## silicon [Fd-3m, no. 227], interstitial C at the perfect screw dislocation, Burgers vector 1/2⟨110⟩, line along ⟨110⟩, core structure: glide set, reconstructed with a double period, one defect per 15.4 Å of line
r2SCAN results
remark: not checked against measurements
ε(+1/0) − E_VBM in the bulk: 0.12 eV
ε(0/-1) − E_VBM in the bulk: 0.69 eV

## gallium nitride [P6_3mc, no. 186], P on N's site at the threading screw (c-type) dislocation, Burgers vector [0001], line along [0001], lowest core structure found, one defect per 10.4 Å of line
r2SCAN results
remark: not checked against measurements
(+2/+1) transition level above the bulk valence band maximum for the defect at the dislocation core: 1.19 eV
(+1/0) transition level above the bulk valence band maximum for the defect at the dislocation core: 1.27 eV